{"compound": "OH on the bare TiC(100) surface", "system": "coverage 0.82 × 10¹⁴ cm⁻², molecular state", "method": "RPBE", "remark": "at best metastable, as a reacted form is lower in r2SCAN+rVV10", "shortest interfacial O-Ti bond, adsorbate O to substrate Ti [Å]": 1.88}